Crystal  System  Theory  Remark  ¹¹⁵In isotropic hyperfine coupling constant [MHz]  Principal ¹¹⁵In hyperfine coupling constant of least magnitude [MHz]  Intermediate-magnitude principal value of the ¹¹⁵In hyperfine tensor [MHz]  Largest-magnitude principal value of the ¹¹⁵In hyperfine tensor [MHz]
reduced-density amorphous InGaZnO₄ (ρ = 4.75 g cm⁻³)  In atom (neighbours O at 2.04, 2.05, 2.12, 2.22 and 2.30 Å; nearest metal Ga at 2.89 Å; 3.99 Å from the defect) at an O vacancy holding one H (charge 0; as H on metal; the missing O was bonded to 2 In and 1 Ga; nearest metals Ga at 1.8 Å, In at 2.0 Å, In at 3.0 Å, Zn at 3.1 Å and In at 3.8 Å)  DFT-r2SCAN  not checked against measurements; a learned potential made the glass; this method's Ga and In couplings were 30 to 70% too small in two measured radicals; the isotropic part lacks core polarization; this form is never the stable one in HSE06  -23.7  -22.0  -24.2  -24.9